First-principles data

CaMnO2 (I-42d) | DFT-r2SCAN | calculated bandgap: 1.52 eV